| compound | symmetry | system | theory | remark | result | experimental value |
|---|---|---|---|---|---|---|
| K2RuF6 (potassium ruthenium fluoride) | No. 164 | neutral interstitial O atom (O_{i}), 27-atom supercell | PBEsol | - | density of states within about 0.4 eV of the Fermi energy 0.406 states/eV per atom; spin polarization near EF -62.08 %; M_tot per cell 5.204 μB; max. atomic spin moment ms 1.369 μB | - |
| Zr2Pd9Al | P4/mmm | Ta substituting for Zr, 1 in 4 | r2SCAN | - | density of states within about 0.4 eV of the Fermi energy 0.147 states/eV per atom | - |
| corundum-type titanium(III) oxide | No. 167 | - | PBEsol+U | - | density of states within about 0.4 eV of the Fermi energy 0.307 states/eV per atom | - |
| intermetallic TaNi | No. 194 | Ag-for-Ni substitution (AgNi), 1 in every 18 substituted | LDA | - | density of states within about 0.4 eV of the Fermi energy 1.091 states/eV per atom | - |
| Cu3AsS4 | I-42m | Se substituting for Cu (site 1 of 2), 1 in 12 | vdW-DF2 | - | density of states within about 0.4 eV of the Fermi energy 0.396 states/eV per atom | - |
| intermetallic PdCu2Zn3 | No. 123 | - | MS-PBEl | - | density of states within about 0.4 eV of the Fermi energy 0.296 states/eV per atom | - |
| Ca2Ag2Al5Ga | Amm2 | - | r2SCAN | - | density of states within about 0.4 eV of the Fermi energy 0.323 states/eV per atom; formation energy referenced to the I4mm phases of CaAgGa3 and CaAgAl3 -30.15 meV per atom | - |
| La4GeBiTe2 | P2/m | In substituting for Bi, 1 in 4 | HSE06 | - | density of states within about 0.4 eV of the Fermi energy 0.251 states/eV per atom | - |
| C2GaSeTi4 | No. 187 | vanadium-for-Ti substitution (site 2 of 2), 1 in every 16 substituted | mBEEF | - | density of states within about 0.4 eV of the Fermi energy 0.337 states/eV per atom | - |
| La5CoSn | P4/mmm | - | HSE06 | - | density of states within about 0.4 eV of the Fermi energy 0.899 states/eV per atom | - |
| intermetallic Ca6PdAu5 | No. 12 | Ba-for-Ca substitution (BaCa) (next to 6 Au and 2 Pd), 1 in every 18 substituted | PBEsol | - | density of states within about 0.4 eV of the Fermi energy 0.554 states/eV per atom | - |
| ZrNi4P2 | P42/mnm | - | HSE06 | - | density of states within about 0.4 eV of the Fermi energy 0.497 states/eV per atom | - |
| intermetallic Mg2IrAl3 | No. 166 | - | HSE06 | - | density of states within about 0.4 eV of the Fermi energy 0.282 states/eV per atom | - |
| intermetallic Zr3Al2 | No. 136 | - | HSE06 | - | density of states within about 0.4 eV of the Fermi energy 0.754 states/eV per atom | - |
| intermetallic MnPd | No. 123 | - | r2SCAN+rVV10 | not the ground state | density of states within about 0.4 eV of the Fermi energy 0.346 states/eV per atom; spin polarization near EF -26.76 %; max. atomic spin moment ms 4.146 μB | MnPd (CuAuI type, P4/mmm): ordered moment = 4.4 μB (for Mn, 298 K, neutron diffraction) |
| intermetallic HfSc2MnRu2 | No. 139 | - | vdW-DF2 | - | density of states within about 0.4 eV of the Fermi energy 0.813 states/eV per atom; spin polarization near EF -44.84 %; max. atomic spin moment ms 1.783 μB | - |
| intermetallic Mo5RuPtAl | No. 25 | Ag-for-Pt substitution (AgPt), 1 in every 4 substituted | r2SCAN | - | density of states within about 0.4 eV of the Fermi energy 0.580 states/eV per atom | - |
| RuAgO3 (ruthenium silver oxide) | No. 47 | neutral O self-interstitial (O_{i}), 30-atom supercell | HISS | - | density of states within about 0.4 eV of the Fermi energy 0.206 states/eV per atom | - |
| Sc4BiAs2 (scandium bismuth arsenide) | No. 11 | Pb-for-Bi substitution (PbBi), 1 in every 4 substituted | HSE03 | - | density of states within about 0.4 eV of the Fermi energy 0.482 states/eV per atom | - |
| intermetallic CoCu3Al4 | No. 123 | Si-for-Al substitution (SiAl) (next to 6 Al and 8 Cu), 1 in every 16 substituted | SOGGA | - | density of states within about 0.4 eV of the Fermi energy 0.313 states/eV per atom; spin polarization near EF -7.43 %; M_tot per cell 1.415 μB; max. atomic spin moment ms 0.404 μB | - |
| damiaoite (In2Pt) | - | Sn-for-Pt substitution (SnPt), 1 in every 8 substituted | LDA | - | density of states within about 0.4 eV of the Fermi energy 0.384 states/eV per atom | - |
| Ti5P3 | P63/mcm | V substituting for Ti (5-fold site), 1 in 20 | HSE06 | doubtful: the cell isn't fully relaxed | density of states within about 0.4 eV of the Fermi energy 0.549 states/eV per atom | - |
| InAl3B4As8 | Cm | C substituting for As (site 7 of 8), 1 in 24 | HSE06 | - | density of states within about 0.4 eV of the Fermi energy 0.076 states/eV per atom | - |
| BaSr2RuO5 (barium strontium ruthenium oxide) | No. 44 | - | PBEsol | - | density of states within about 0.4 eV of the Fermi energy 0.384 states/eV per atom; spin polarization near EF -10.14 %; max. atomic spin moment ms 0.272 μB; formation energy referenced to the Immm phases of Ba3RuO5 and Sr3RuO5 35.57 meV per atom | - |
| BiInNi2O6 (bismuth indium nickel oxide) | No. 146 | Sn-for-Bi substitution (SnBi), 1 in every 4 substituted | SCAN+rVV10 | - | density of states within about 0.4 eV of the Fermi energy 0.263 states/eV per atom; spin polarization near EF 57.14 %; M_tot per cell 9.005 μB; max. atomic spin moment ms 1.414 μB | - |
| intermetallic TiGaAl | No. 141 | Zr-for-Ti substitution (ZrTi), 1 in every 8 substituted | PBEsol | - | density of states within about 0.4 eV of the Fermi energy 0.435 states/eV per atom | - |
| intermetallic Ti4CuBi2 | No. 15 | neutral antisite Ti on the Bi sublattice (TiBi), 28-atom supercell | r2SCAN | - | density of states within about 0.4 eV of the Fermi energy 1.161 states/eV per atom | - |
| BaIrRhB2 (barium iridium rhodium boride) | No. 119 | neutral interstitial H atom (H_{i}), 25-atom supercell | PBEsol | - | density of states within about 0.4 eV of the Fermi energy 0.288 states/eV per atom | - |
| intermetallic Mg8In | No. 139 | neutral Mg vacancy defect (VMg) (next to 1 In and 11 Mg), 27-atom supercell | LDA | - | density of states within about 0.4 eV of the Fermi energy 0.403 states/eV per atom | - |
| Mg3Ir2ZnSi2 (magnesium iridium zinc silicide) | No. 156 | - | optB86b-vdW | - | density of states within about 0.4 eV of the Fermi energy 0.254 states/eV per atom | - |
| Ce3AlC | Pm-3m | - | HISS | - | density of states within about 0.4 eV of the Fermi energy 0.450 states/eV per atom; spin polarization near EF 1.07 %; max. atomic spin moment ms 0.934 μB | - |
| SrPdSb | P63/mmc | (11-20) surface, 11.2 Å film | HISS | - | density of states within about 0.4 eV of the Fermi energy 0.588 states/eV per atom | - |